Computed values

With TASK, we obtain for O vacancy with added H near the amorphous HfO<sub>2</sub>/amorphous Al<sub>2</sub>O<sub>3</sub> interface (5.5 Å deep in a-HfO<sub>2</sub>, measured from interface 1) (remark: one site in one model; the passivant doesn't stay bonded at the defect; includes a wider rearrangement of the stack; an unsure charge correction; the same calculation in HSE06 missed its lab check) a (+3/+1) charge transition level above the a-HfO<sub>2</sub> VBM of 2.63 eV.
With r2SCAN, we obtain for Cl migration by the interstitial mechanism in Ti5Si3 (P63/mcm) (at the highest saddle for diffusion in three dimensions, Cl next to 6 Ti and 2 Si, host Si displaced off the lattice sites) a ħω_min of the three Cl normal modes (frozen host) of 28 meV, a second-lowest of the three local vibrational mode energies of Cl (host atoms fixed) of 34 meV and a vibrational quantum hν of Cl in a rigid host (stiffest of three modes) of 42 meV.
Calculations on the reaction TaBr* → Ta* + Br* on Al-terminated Al3Ta(110) precovered with 6.5 Al per nm² (1.4 nm² cell) with harmonic transition-state theory on RPBE//rev-vdW-DF2 (remark: an adsorbed state may be short-lived; the barrier may be too high, as the path starts above the reactants' lowest state; the surface itself rearranges) yield a log10 k<sub>b</sub> (s⁻¹ per site, unit coverages) at 300 °C of 10.6.
Calculations on a single Mg adatom at an A step (with a square microfacet) of Ru(0001) with PBEsol (remark: the same calculation in r2SCAN+rVV10 missed its lab check on barriers) yield a terrace migration energy for hopping, upper terrace of 0.064 eV, a hop barrier for an adatom attached at the step's foot, moving along the step of 0.287 eV, a step-down diffusion barrier via the hopping mechanism, relative to the upper-edge site of 0.282 eV and a step-edge (Ehrlich–Schwoebel) barrier for interlayer hopping, descent saddle minus terrace saddle of 0.472 eV.
Calculations on the reaction O-H* + Si2Cl6 + H2O → O-Si(SiCl3)Cl2* + HCl + H2O (first ligand exchange; SiCl3 = trichlorosilyl) on hydroxylated α-cristobalite SiO<sub>2</sub>(101) (single silanols, 4.9 OH/nm²) (in-plane supercell area of 1.63 nm²) with HSE06-D3(BJ)//r2SCAN+rVV10 (remark: not checked against measurements) yield an E<sub>co</sub>-ads (both molecules, before reaction), negative if bound of -1.46 eV, a reaction energy with reactants and products at infinite separation of -0.66 eV, an overall reaction energy at the most favourable site found (isolated reactants → isolated products) of -0.76 eV, a net energy change for adsorption plus surface reaction, starting from separated reactants and excluding product desorption of -1.61 eV and a joint desorption energy of the two gaseous products of 0.95 eV.
Calculations on a free-standing (01-11) slab, 0.47 nm thick, of Ta<sub>2</sub>N (ditantalum nitride) (P-3m1, No. 164) ([11-2-3] transport at 300 K, 6 atomic layers, two Ta-terminated surfaces with an as-cut outer Ta–N interlayer distance of 0.18 Å) with PBEsol + non-self-consistent spin-orbit coupling on rescaled r2SCAN geometries (remark: not checked against measurements; very sensitive to the Fermi level) yield a width-normalized ballistic conductance of 3.13 G₀/nm, a ballistic electrical conductance divided by cross-section area of 0.521 ×10¹⁵ S/m², a Sharvin conductance per unit area relative to the bulk value of 0.648 and a (σ/τ)/(σ/τ)_bulk at equal constant τ of 0.296.
Calculations on the gas-phase dissociative ionization e⁻ + ScCl2(NMe2) → ScCl(NMe2)⁺ + Cl + 2 e⁻ with CCSD(T)//ωB97X-D3(BJ) (remark: not checked against measurements) yield a thermochemical onset at 0 K of 11.48 eV.
Calculations on a surface Ta atom (bonded to 10 Ta, and to Al of the adsorbate; level with the adsorbate-free surface's top heavy atom; one of 2 alike) beside the adsorbed product of the step AlMe2* → AlMe* + Me* (earlier: AlMe3 monomer dissociates at its bond to Me) on pristine Ta(110) (at a coverage of 0.81/nm²) with r2SCAN on r2SCAN+rVV10 geometries (remark: the product may have lower forms) yield an initial-state Bader charge of Ta (no core hole) of -0.27 e, a final-state Bader charge of Ta, including the core-hole charge of -1.11 e and a range of initial-state Ta 4f7/2 core-level shifts among like atoms (max − min) of 0.34 eV.
With rev-vdW-DF2, we obtain for BH<sub>2</sub> adsorbed on a (321) molybdenum surface already carrying 1.8 acetylacetonate groups per square nanometer (1.67 nm² cell, acac: acetylacetonate) (remark: the layer has a lower arrangement that the search missed) a closest B(ads)–Mo(surf) contact of 2.28 angstrom, a closest H(ads)–Mo(surf) contact of 1.93 angstrom and a r(B–H) within the adsorbate of 1.30 angstrom.
Calculations on Rh(CH<sub>2</sub>CHCH<sub>2</sub>)<sub>3</sub>* → Rh(CH<sub>2</sub>CHCH<sub>2</sub>)<sub>2</sub>(CH<sub>2</sub>CHCH)* + H* on Rh(211) precovered with 7.9 NH/nm² (in-plane cell area 1.78 nm²) with r2SCAN+rVV10//rev-vdW-DF2 (remark: the same calculation in rev-vdW-DF2 missed its lab check on clean surfaces' barriers; an adsorbed state may be short-lived; the layer rearranges into a higher form than its reference, and a lower one may exist; the barrier may be too low, as DFT didn't follow the whole path; the slab's lower magnetic state isn't used) yield a reaction barrier measured from the adsorbed reactant of 1.06 eV.
With r2SCAN, we obtain for vacancy-assisted Bi migration in TiN (titanium nitride) (Fm-3m, No. 225) (substitutional on the Ti site, paired with V_Ti) (remark: not checked against measurements) an E<sub>b</sub>(solute–vacancy), with E<sub>b</sub> > 0 for attraction of 0.49 eV.
Calculations on interstitial H at the Al core of the 90° Shockley partial in AlAs (F-43m) (Burgers vector 1/6⟨112⟩, line along ⟨110⟩, glide plane (111), core structure: glide set, with the double-period reconstruction, one defect per 16.1 Å of line) with r2SCAN (remark: not checked against measurements) yield a Fermi level above the bulk VBM at which the defect in the bulk changes between charge states +1 and -1 of 0.81 eV.
With B3LYP-D4/C-PCM, we obtain for the first transition state in the aqueous cleavage of the Si-N bond of Si(OH)F2-NHSiH3 (a cluster model of silicon nitride) by two HF (3 further explicit waters, etchant at 1 mol/L, its parts already together, associative path; at this point: Si-F forms and H transfer) a d(Si–N) for the bond to the leaving group of 1.690 angstrom, a magnitude of the imaginary frequency ν‡ of 171 cm-1, a length of the partially formed Si-F bond of 2.322 angstrom and a ∠(forming bond, bond to LG) of 83 deg.
Calculations on a Ga vacancy near the interface of Si3N4 on the polar faces of Al0.25Ga0.75N (0.7 Å into the Al0.25Ga0.75N from interface 1, the metal face, (0001), of Al0.25Ga0.75N against Si3N4, at a site bonded to 4 N) with HSE06 (remark: one site in one model; includes a wider rearrangement of the stack; not converged with the cell's size; this method missed its lab check) yield an effective U for charge state +3 of 1.02 eV and an effective U for charge state +2 of -0.37 eV.
With r2SCAN-D4//ωB97X-D3(BJ), we obtain for the gas-phase abstraction Sc(MeCp)3 + OH → Sc(cyclo[C(CH2)CHCHCHCH])(MeCp)2 + H2O (remark: the same calculation in ωB97M-V missed its lab check on transition metals' reaction enthalpies) an enthalpy change from reactants to products at 298 K of -153.3 kJ mol⁻¹.
With HSE06 on r2SCAN geometries, we obtain for heavily Mg-doped GaAlAs<sub>2</sub> (P-4m2) with 6.25% substitution on the Ga sublattice (6.8×10²⁰ cm⁻³) (non-SOC calculation, ordered alloy host at its undoped r2SCAN lattice constants, periodic neutral impurity array) (remark: not checked against measurements) an undoped-host Γ-valley offset E<sub>Γ</sub> − E<sub>c</sub> of 0.051 eV, a doping-induced shift of the Γ valley relative to the conduction band edge of 0.039 eV, an E<sub>c</sub>(0.94 of Γ→M) − E<sub>CBM</sub> in the undoped host of 0.254 eV and a doping-induced change in the energy of the conduction valley at 0.94 of the way along Γ→M relative to the CBM of -0.008 eV.
With ωB97M-V//r2SCAN+rVV10, we obtain for atomic N adsorbed on fluorinated bixbyite Y2O3(111), with 9.3 F per nm² (surface coverage 0.52 /nm²) (remark: not checked against measurements; one of several forms of this termination; a bond of the surface opens) an energy of adsorption, negative when adsorption is favorable of -1.47 eV and an adsorption energy relative to ½ N<sub>2</sub> of 3.54 eV.
Calculations on the reactant complex of the gas-phase abstraction Ti(CH3)2Cp2 + Cl → Ti(CH2)(CH3)Cp2 + HCl (doublet) with PBE0-D3(BJ)//ωB97X-D3(BJ) (remark: not checked against measurements) yield an enthalpy relative to the separated reactants at 298 K of -73.3 kJ mol⁻¹.
Calculations on vacancy-assisted Pd migration in PtAl<sub>2</sub> (platinum dialuminide) (Fm-3m, No. 225) (substitutional on the Al site, paired with V_Al) with PBEsol on r2SCAN geometries (remark: not checked against measurements) yield an E<sub>b</sub>(solute–vacancy), with E<sub>b</sub> > 0 for attraction of 0.58 eV.
Calculations on the reaction Mg-O + NH3 → Mg-NH2 + H-O of one molecule with one Mg-O bond in amorphous-phase MgSiO<sub>3</sub> (one 1.91 Å bond, chosen for its low-lying saddle point, between the attacked Mg (bonded to 5 O) and the leaving O (bonded to 1 Si and 2 Mg, at 88° and 170° to the bond)) with transition-state theory on r2SCAN+rVV10 (remark: not checked against measurements; a learned potential made the glass; other bonds change too; the search is unsure in glasses with a metal; includes the molecule's move from another atom, where it may react more easily; the attacked bond doesn't fully break; no tunnelling or back reaction) yield a log10 of the first-order rate constant in s⁻¹ at 400 °C for a molecule adjacent to the bond of 4.4 and a log10 of the first-order rate constant in s⁻¹ at 900 °C for a molecule adjacent to the bond of 8.1.
With transition-state theory on rev-vdW-DF2//r2SCAN+rVV10, we obtain for the etch step F2(g) → F (on a further Ge) + F (on the site's neighbour Si and a further Ge), with the surface's Si-Ge parted (the first reaction of F2 near the Si-Si back bond of (*Si)2SiF2; once the site has reacted with 1 F2) on dimerized Si<sub>0.5</sub>Ge<sub>0.5</sub>(100)-(2×1) with all dimer atoms singly capped by fluorine (near the site: one Si that starts bonded to Si at 2.33, Ge at 2.39, Ge at 2.39 and Ge at 2.40 Å, 1.22 nm² cell) (remark: r2SCAN+rVV10 missed its lab check on barriers; another bond may react more easily; one random arrangement of the alloy) a log base 10 of the number of barrier crossings per second per open site from the gas at 25 °C and 1 Torr of 4.2, a log base 10 of the number of barrier crossings per second per open site from the gas at 250 °C and 1 Torr of 3.8 and a log base 10 of the number of barrier crossings per second per open site from the gas at 600 °C and 1 Torr of 3.7.
With LAK on r2SCAN geometries, we obtain for GaSb (F-43m) with Se on 6.25% of the Sb sites (1.1×10²¹ cm⁻³) (periodic array of neutral dopants, at the undoped r2SCAN+rVV10 lattice, no spin-orbit coupling) (remark: the same calculation in HSE06 missed its lab check; the mass is rough, as the band is strongly mixed; the sampled k-points may miss some valleys) an optical effective mass of the conduction electrons of 0.229 m_0 and a bare plasma frequency ω<sub>p</sub> of 2.57 eV.
With G0W0@ωB97X-D3(BJ)//ωB97X-D3(BJ), we obtain for gaseous Zr(OMe)4(NH3) (name: amminetetramethoxozirconium) (remark: not checked against measurements) a BE of occupied level 1 (levels counted from the highest, degeneracies grouped) of 9.5 eV, a BE of occupied level 2 (levels counted from the highest, degeneracies grouped) of 10.0 eV, a BE of occupied level 3 (levels counted from the highest, degeneracies grouped) of 10.3 eV, a BE of occupied level 4 (levels counted from the highest, degeneracies grouped) of 10.6 eV, a BE of occupied level 5 (levels counted from the highest, degeneracies grouped) of 12.3 eV and a BE of occupied level 6 (levels counted from the highest, degeneracies grouped) of 14.3 eV.
With r2SCAN, we obtain for the 14 non-hydroxyl O atoms (those within 4 Å of the defect) at interstitial H (charge +1; as a hydroxyl; nearest metals In at 2.5 Å, Ga at 2.6 Å, In at 2.6 Å, Ga at 2.8 Å and In at 2.8 Å) in In-Ga-O in the amorphous phase (In:Ga at. ratio 2:1) (remark: not checked against measurements; a learned potential made the glass; without the cell's charged background, about 0.2 eV higher per unit of positive charge) a mean initial-state O 1s core-level shift (CLS) in binding energy vs. the same atoms without the defect of 0.12 eV.
With r2SCAN, we obtain for Mg-doped tetragonal (P42/nmc) Hf<sub>0.5</sub>Zr<sub>0.5</sub>O<sub>2</sub> with Mg on 6.25% of cation sites and compensating vacancies on 3.12% of O sites (in-plane cell vectors of the polar phase's (111) plane scaled by -2% biaxial strain, own orientation of lowest energy, one special quasi-random Hf<sub>15</sub>Zr<sub>15</sub>Mg<sub>2</sub>O<sub>62</sub> cell) (remark: not checked against measurements; the tetragonal cell is distorted, and is tetragonal only on average) a mean optical dielectric constant of 4.71.
Calculations on a defect pair of a Mg-on-Si substitution and a Be-on-Si substitution in 4H-silicon carbide (4H polytype, charge 0, spin 1, on the hexagonal site of Si and the hexagonal site of Si, about C1 symmetry, nucleus: C with 3 Si at 1.85 to 1.87 Å and 1 Mg at 2.13 Å, with the most spin, mean of 2 alike) with PBEsol on HSE06 geometries (remark: may be spin-contaminated) yield a ¹³C Fermi contact term a of 10.8 MHz, a dipolar ¹³C hyperfine coupling constant T (A∥ = a<sub>iso</sub> + 2T) of 14.9 MHz and a ∫(ρ↑ − ρ↓) dV over the atom's Voronoi cell of 0.332 electrons.
Calculations on Cr on Ti's site in rutile TiO2 (P42/mnm) (net spin 1 μB at charge +1 and 2 μB at charge 0) with r2SCAN (remark: depends on the cell's size; from an extrapolated curve; such values missed their lab check) yield a relaxation energy in charge state +1, from the equilibrium geometry of charge state 0 of 0.85 eV and a Huang–Rhys S of the final charge state +1 after a vertical transition at the geometry of charge state 0 of 23.
Calculations on a Hf atom (bonded to 6 O at 2.00 to 2.25 Å; 2.3 Å from the defect's centre; 4.0 Å into the monoclinic HfO2 from the interface) at an O vacancy (charge +2; 5.9 Å into the monoclinic HfO2 from the interface) in a stack of m-HfO<sub>2</sub>(001) on a-SiO<sub>2</sub> with PBEsol ΔSCF on HSE06 geometries (remark: atoms' shifts narrowly missed their lab check; one small model of the interface; the frozen core made Hf's shifts 21% too large in test molecules) yield a Hf 4f BE shift vs. the mean BE inside defect-free m-HfO<sub>2</sub> of 0.52 eV, a Hf 4f binding energy shift due to initial-state effects, taking as reference the mean line inside the defect-free monoclinic HfO<sub>2</sub> layer of 0.49 eV and a Hf 4f core-level shift due to final-state effects, taking as reference the mean line inside the defect-free monoclinic HfO<sub>2</sub> layer of 0.03 eV.
Calculations on Tc on Zr's site in monoclinic ZrO2 (P21/c) (net spin 2 μB at charge -3 and 1 μB at charge -4, in a metastable form at charge -4) with HSE06 (remark: one charge is never the lowest (negative U); the spin is unsure; one charge would lose its carrier to a band; the host also self-traps holes; such values missed their lab check) yield an emission FWHM at 0 K for hole capture in charge state -4 of 0.47 eV.
With r2SCAN on r2SCAN+rVV10 geometries, we obtain for a surface N atom (bonded to 3 Al, and to Al of the adsorbate; 1.7 Å below the adsorbate-free surface's top heavy atom) beside the adsorbed product of the step N-AlMe2* + N2H4 → N-AlMe(NHNH2)* + CH4 (earlier: AlMe3 monomer binds at N-H and loses Me as CH4) on AlN(10-10), with one NH2 on each top Al and one H on each top N (coverage 1.08 per nm²) (remark: the product may have lower forms) an initial-state Bader charge of N (no core hole) of -2.41 e and a final-state Bader charge of N, including the core-hole charge of -1.77 e.
Calculations on a defect pair of interstitial F and a Ti-on-Hf substitution in monoclinic hafnia (charge -2, spin 1/2, about C1 symmetry, nucleus: O with 1 Ti at 1.97 Å and 2 Hf at 2.05 to 2.08 Å, 1.97 Å from the atom with the most spin) with HSE06 yield a ¹⁷O A-tensor eigenvalue of smallest magnitude of 2.53 MHz, a ¹⁷O HFC principal value A<sub>ii</sub> (second largest in magnitude) of 3.77 MHz, a largest-magnitude principal value of the ¹⁷O hyperfine tensor of 4.50 MHz and a core correction A<sub>1c</sub> to the ¹⁷O Fermi-contact hyperfine coupling of -1.54 MHz.
With HSE06 on r2SCAN geometries, we obtain for an O atom (bonded to 3 In and 1 Zn; 3.86 Å from the defect) at interstitial H (charge -1; as H on metal; nearest metals Zn at 1.9 Å, In at 1.9 Å, Zn at 1.9 Å, Zn at 3.2 Å and Zn at 3.2 Å) in In-Zn-O in the amorphous phase (In:Zn at. ratio 1:2) (remark: such values missed their lab check; a learned potential made the glass; usually not the lowest form at this charge; includes a lasting rearrangement of the glass) an oxygen-17 quadrupolar coupling C_Q of 1.38 MHz.